Simulation summary

Calculations on Cs3BaSr2Cl9 [P-3m1, no. 164] with r²SCAN+rVV10 yield a mean net atomic charge of Cs from Bader analysis of 0.90 e, a mean net atomic charge of Ba from Bader analysis of 1.60 e, a mean net atomic charge of Sr from Bader analysis of 1.61 e and a mean net atomic charge of Cl from Bader analysis of -0.83 e. Calculations on YMgPd [P-62m] with DFT (r2SCAN) yield a mean net atomic charge of Y from Bader analysis of 1.59 e, a mean net atomic charge of Mg from Bader analysis of 1.33 e and a mean net atomic charge of Pd from Bader analysis of -2.91 e. With DFT (r2SCAN), we obtain for YCu4Zn8 [I4/mmm, no. 139] a mean net atomic charge of Y from Bader analysis of 1.66 e, a mean net atomic charge of Cu from Bader analysis of -0.32 e and a mean net atomic charge of Zn from Bader analysis of -0.05 e. With DFT (r2SCAN), we obtain for Zr2Co3Ru [P63/mmc, no. 194] a mean net atomic charge of Zr from Bader analysis of 1.46 e, a mean net atomic charge of Co from Bader analysis of -0.55 e and a mean net atomic charge of Ru from Bader analysis of -1.27 e. With DFT (r2SCAN), we obtain for ZnIn4Ga [I422, no. 97] a mean net atomic charge of Zn from Bader analysis of -0.14 e, a mean net atomic charge of In from Bader analysis of 0.10 e and a mean net atomic charge of Ga from Bader analysis of -0.28 e. Calculations on Sc12Pt6In [Im-3, no. 204] with DFT (r2SCAN) yield a mean net atomic charge of Sc from Bader analysis of 1.37 e, a mean net atomic charge of Pt from Bader analysis of -2.22 e and a mean net atomic charge of In from Bader analysis of -3.06 e. Calculations on MnRh3Zn3 [R-3m, no. 166] with DFT (r2SCAN) yield a mean net atomic charge of Mn from Bader analysis of 0.84 e, a mean net atomic charge of Rh from Bader analysis of -0.67 e and a mean net atomic charge of Zn from Bader analysis of 0.39 e. With DFT (r2SCAN), we obtain for lithium trihydrogen selenite [Pc, no. 7] a mean net atomic charge of Li from Bader analysis of 0.92 e, a mean net atomic charge of H from Bader analysis of 0.65 e, a mean net atomic charge of Se from Bader analysis of 2.09 e and a mean net atomic charge of O from Bader analysis of -1.18 e. Calculations on La2RuRh3As4 [P-4m2, no. 115] with DFT (r2SCAN) yield a mean net atomic charge of La from Bader analysis of 1.58 e, a mean net atomic charge of Ru from Bader analysis of -0.27 e, a mean net atomic charge of Rh from Bader analysis of -0.54 e and a mean net atomic charge of As from Bader analysis of -0.32 e. Calculations on Ra2InO3Cl [P4/nmm, no. 129] with DFT (r2SCAN) yield a mean net atomic charge of Ra from Bader analysis of 1.59 e, a mean net atomic charge of In from Bader analysis of 1.83 e, a mean net atomic charge of O from Bader analysis of -1.40 e and a mean net atomic charge of Cl from Bader analysis of -0.82 e. With DFT (r2SCAN), we obtain for Y3Ru2Ag [P4/mmm] a mean net atomic charge of Y from Bader analysis of 1.52 e, a mean net atomic charge of Ru from Bader analysis of -1.73 e and a mean net atomic charge of Ag from Bader analysis of -1.10 e. Calculations on Ba6Sb3O [Cmc21, no. 36] with r²SCAN+rVV10 yield a mean net atomic charge of Ba from Bader analysis of 1.25 e, a mean net atomic charge of Sb from Bader analysis of -2.01 e and a mean net atomic charge of O from Bader analysis of -1.48 e. With DFT (r2SCAN), we obtain for Ta2VW3 [P4/mmm, no. 123] a mean net atomic charge of Ta from Bader analysis of 0.67 e, a mean net atomic charge of V from Bader analysis of 0.77 e and a mean net atomic charge of W from Bader analysis of -0.70 e. With DFT (r2SCAN), we obtain for WCrCo2 [P4/mmm, no. 123] a mean net atomic charge of W from Bader analysis of 0.40 e, a mean net atomic charge of Cr from Bader analysis of 0.60 e and a mean net atomic charge of Co from Bader analysis of -0.50 e. With DFT (r2SCAN), we obtain for Rh5SnAs [P4/mmm, no. 123] a mean net atomic charge of Rh from Bader analysis of -0.21 e, a mean net atomic charge of Sn from Bader analysis of 0.92 e and a mean net atomic charge of As from Bader analysis of 0.13 e. With DFT (r2SCAN), we obtain for CdZnO2 [I-42d, no. 122] a mean net atomic charge of Cd from Bader analysis of 1.20 e, a mean net atomic charge of Zn from Bader analysis of 1.27 e and a mean net atomic charge of O from Bader analysis of -1.24 e.